Calculated properties

With DFT-HSE06, we obtain for Ba2YO2(AsO4) (Amm2) a calculated band gap of 5.00 eV.